Simulation summary

| Compound | Space group | Method | Result | lab value |
|---|---|---|---|---|
| Ga2NP | P-6m2 | PBE+D3(BJ) | density ρ 3.919 g/cm³; mean NN distance 2.091 Å; length of lattice vector a 3.622 Å; avg. NN distance at the Ga site (3 neighbors) 2.091 Å | - |
| ZrVS2Se2 | P-3m1 | PBE+D3(BJ) | density ρ 5.040 g/cm³; mean NN distance 2.529 Å; length of lattice vector a 3.491 Å; c-axis lattice parameter 11.37 Å; avg. NN distance at the Zr site (6 neighbors) 2.648 Å | - |
| LiAu2PbSn2 intermetallic | R3m | PBEsol | density ρ 9.917 g/cm³; mean NN distance 2.758 Å; length of lattice vector a 4.576 Å; c-axis lattice parameter 23.41 Å; avg. NN distance at the Li site (4 neighbors) 2.790 Å | - |
| HfZr2WF12 | R-3m | LDA | density ρ 4.883 g/cm³; mean NN distance 2.017 Å; length of lattice vector a 6.169 Å; c-axis lattice parameter 23.92 Å; avg. NN distance at the F site (2 neighbors) 2.042 Å | - |
| Au2CuIn intermetallic | P3m1 | PBEsol | density ρ 13.74 g/cm³; mean NN distance 2.755 Å; length of lattice vector a 2.966 Å; c-axis lattice parameter 27.23 Å; avg. NN distance at the Au site (12 neighbors) 2.890 Å | - |
| In2AlP2Sb | I-4m2 | PBE | density ρ 4.479 g/cm³; mean NN distance 2.556 Å; length of lattice vector a 4.255 Å; c-axis lattice parameter 18.04 Å; avg. NN distance at the P site (4 neighbors) 2.524 Å | - |
| TaCr2 | Fd-3m | PBE | density ρ 11.38 g/cm³; mean NN distance 2.591 Å; length of lattice vector a 6.929 Å; avg. NN distance at the Cr site (6 neighbors) 2.450 Å | a = 6.961 Å (low-temperature, MgCu2 type); TaCr2 (C14, P63/mmc): density 11.2 g/cm³ |
| Ir2NiCoAl4 intermetallic | Cmmm | PBEsol | density ρ 10.15 g/cm³; mean NN distance 2.502 Å; length of lattice vector a 5.888 Å; b-axis lattice constant 11.53 Å; c-axis lattice parameter 2.940 Å; avg. NN distance at the Co site (8 neighbors) 2.473 Å | - |